{"formula": "Tl2HgSn3Br8", "sg": "R3m", "xc": "r²SCAN+rVV10", "Vzz at the Hg nucleus [×10²¹ V/m²]": -6.02, "asymmetry parameter of the electric field gradient at Hg": 0.00, "modulus of the mercury nuclear quadrupole coupling e²Qq/h [MHz]": 56.3, "Hg NQR frequency ν_NQR (highest line) [MHz]": 28.2}
{"formula": "RhSi3P3", "sg": "P21", "xc": "r²SCAN + spin-orbit coupling", "thermopower S (undoped, best-conducting direction, 600 K) [μV K⁻¹]": -131, "intrinsic thermopower along the second most conductive direction at 600 K [μV K⁻¹]": -104, "undoped Seebeck coefficient along the third-best conducting direction at 600 K [μV K⁻¹]": -351}